First-principles data

Ca3Tl3SeS2Cl3 (space group #8), under uniaxial strain of +2% in the [100] direction | DD-r2SCANH | calculated bandgap: 3.97 eV
Zn2Hg2SSeTe2 (space group Cmm2) | Stillinger-Weber (force field) | Hill-averaged shear modulus GH: 21.30 GPa | polycrystalline Young's modulus (Hill): 57.33 GPa | polycrystalline Poisson's ratio ν (Hill average): 0.346 | aggregate compressional wave velocity VP: 3.632 km s⁻¹ | vt (polycrystal): 1.762 km s⁻¹ | ΘD (elastic): 196.1 K